HfF4(100) with one added HfF4 unit, reaction Hf* + F* + HCOOH(g) → Hf(HCOO)* + HF(g) at the added Hf atom (originally bonded to 6 F), 1.52 nm² cell by r²SCAN+rVV10 (remark: not checked against measurements) => reaction energy of the ligand's uptake -0.54 eV
β-ZrF4(-111) surface, reaction Zr(C2H5)* + F* + C2H6(g) → Zr(C2H5)2* + HF(g) at a top Zr atom (originally bonded to 6 F), surface area of 1.80 nm² per cell by ωB97M-V//r²SCAN+rVV10 (remark: not checked against measurements) => reaction energy of the ligand's uptake 3.02 eV